When a P dopant on a Se site (next to 4 Mo) in Chevrel-phase NaMo6Se8 (substituted fraction x = 1/16) is calculated with SevenNet-l3i5 (machine-learned potential), the substitutional energy is 0.3 eV. We ran vdW-DF2 on a Cr dopant on an Al site in delafossite CuAlO2 (R-3m) (substituted fraction x = 1/16) (remark: doubtful: it includes the strain energy of another functional's geometry) and found that its substitutional energy is 2.3 eV. When a Mn dopant on a Fe site in Fe3 Ir1 Sc2 (R-3m) (substituted fraction x = 1/12) is calculated with PET-OMat-S (machine-learned potential), the substitutional energy is 0.1 eV. We ran LDA on a Ca dopant on an In site in hexagonal InGaO3 (substituted fraction x = 1/6) (remark: doubtful: it includes the strain energy of another functional's geometry) and found that its substitutional energy is -1.0 eV. When a Ge dopant on a Sb site (site 3 of 3) in Al5 As3 In1 Sb3 (P3m1) (substituted fraction x = 1/9) is calculated with PET-OMat-S+D3(BJ) (machine-learned potential), the substitutional energy is 0.5 eV. When a Zn dopant on a Ni site (site 3 of 3) in Ge1 Mn2 Ni5 (Pbam) (substituted fraction x = 1/20) is calculated with MACE-MPA-0 (machine-learned potential), the substitutional energy is 0.1 eV. When a Pb dopant on a Sn site in Ni1 Sn2 Y6 (P-62m) (substituted fraction x = 1/6) is calculated with PET-MAD-S 1.6 (machine-learned potential), the substitutional energy is 0.3 eV. We ran MACE-MPA-0 (machine-learned potential) on a Mg dopant on an Ir site in Ir3 Nb1 (Pm-3m) (substituted fraction x = 1/24) and found that its substitutional energy is 1.3 eV. When Sn substituting for Al (6-fold site) in Sc3Cu2Al7 (C2/m) (1 in 21) is calculated with optB86b-vdW (remark: doubtful: it includes the strain energy of another functional's geometry), the substitutional energy is 0.7 eV. When a Si dopant on an As site in As1 Ge2 La4 (I-42d) (substituted fraction x = 1/4) is calculated with GGA-PBEsol, the substitutional energy is 1.6 eV. We ran PET-OMAD-S (machine-learned potential) on an Al dopant on a Sn site (4-fold site) in Mg2 Sn2 Sr1 (Cmme) (substituted fraction x = 1/12) and found that its substitutional energy is 0.6 eV. When In substituting for Zn (site 2 of 2) in Zn2SnGeO6 (R3) (1 in 8) is calculated with GGA-PBEsol (remark: doubtful), the substitutional energy is 0.7 eV. We ran vdW-DF3-opt1 on a Pd dopant on a P site in Ag3 P1 Se4 (Pmn21) (substituted fraction x = 1/4) (remark: doubtful: it includes the strain energy of another functional's geometry) and found that its substitutional energy is 1.0 eV. We ran r²SCAN on an Al dopant on a Si site in Rh4 Si2 Y1 (P42/mnm) (substituted fraction x = 1/8) and found that its substitutional energy is 0.7 eV. We ran PET-OMat-S (machine-learned potential) on a Na dopant on an Al site in gamma′-Pt3Al (substituted fraction x = 1/8) and found that its substitutional energy is 2.4 eV. We ran r2SCAN+SOC on Pt substituting for Ag (13-fold site) in BaMg2Ag4Zn (R-3m) (1 in 16) (remark: doubtful: it includes the strain energy of another functional's geometry) and found that its substitutional energy is -1.1 eV. When a Ge dopant on a Nb site in K1 Nb1 O3 (Amm2) (substituted fraction x = 1/8) is calculated with GGA-PBEsol, the substitutional energy is 6.2 eV. We ran HSE on a Pb dopant on a Na site in Na1 O2 Tl1 (P63/mmc) (substituted fraction x = 1/8) (remark: doubtful) and found that its substitutional energy is 2.1 eV. When a Cl dopant on a Se site in Ag1 Ga1 Se4 Zn2 (I-42m) (substituted fraction x = 1/16) is calculated with HSE (remark: doubtful: it includes the strain energy of another functional's geometry), the substitutional energy is 1.3 eV. We ran GGA-PBEsol on a Hf dopant on a Zr site in Ni1 Si4 Ti2 Zr1 (Pm) (substituted fraction x = 1/4) and found that its substitutional energy is 0.2 eV. We ran GGA-PBEsol on a Ca dopant on a Lu site in fergusonite LuNbO4 (C2/c) (substituted fraction x = 1/4) and found that its substitutional energy is 3.8 eV. When a Bi dopant on a W site in tetragonal BaWO4 (substituted fraction x = 1/4) is calculated with mBEEF, the substitutional energy is 9.1 eV. We ran r²SCAN on an As dopant on a Po site in Hg2 Po1 Te1 (P4/mmm) (substituted fraction x = 1/8) and found that its substitutional energy is 0.7 eV. We ran r²SCAN on a Se dopant on an As site (next to 4 In) in Al1 As2 In3 P2 (P3m1) (substituted fraction x = 1/8) (remark: doubtful) and found that its substitutional energy is 0.3 eV. When an As dopant on a S site (site 1 of 2) in ordered ZnS0.5Te0.5 (R3m) (substituted fraction x = 1/8) is calculated with HSE (remark: doubtful: it includes the strain energy of another functional's geometry), the substitutional energy is 2.1 eV. When a Sb dopant on a Nb site in A15 Nb3Si (substituted fraction x = 1/24) is calculated with BEEF-vdW (remark: doubtful: it includes the strain energy of another functional's geometry), the substitutional energy is 0.6 eV. When an As dopant on a N site in Al2 N1 P1 (Pmc21) (substituted fraction x = 1/16) is calculated with MACE-MPA-0 (machine-learned potential), the substitutional energy is 2.7 eV. When As substituting for Se (site 7 of 10) in ZrSnPt3Se10 (P3m1) (1 in 30) is calculated with PET-MAD-S 1.6 (machine-learned potential) (remark: doubtful: it includes the strain energy of another functional's geometry), the substitutional energy is 0.5 eV. We ran r²SCAN on a Ga dopant on an Al site in Ag3 Al1 (C2/m) (substituted fraction x = 1/8) and found that its substitutional energy is 0.2 eV. When an Ag dopant on a Cu site in Ca1 Cu3 Ir4 O12 (Im-3) (substituted fraction x = 1/6) is calculated with r²SCAN, the substitutional energy is 1.5 eV. When Mg substituting for Zn (9-fold site) in Y3Zn4Al7 (C2/m) (1 in 12) is calculated with GGA-PBEsol, the substitutional energy is 0.9 eV. When a Ta dopant on a Ti site in C5 Si3 Ti2 (I-4m2) (substituted fraction x = 1/10) is calculated with MACE-MPA-0 (machine-learned potential), the substitutional energy is -0.2 eV.